Computed values

formula	symmetry	functional	volume [Å³ per atom]
Y3RuAl3Sn2	P-62m	DFT-PBEsol	21